Computed values

compound; symmetry; theory; E_f [eV per atom]
Ba2PuSbO6; C2/m; r2SCAN+U; -2.88